First-principles data

GGA-PBEsol gives LaYPS (space group R3m) a formation energy of -1.97 eV atom⁻¹. AM05 gives K2BaPtO4 (space group I-4m2) a formation energy of -1.52 eV atom⁻¹.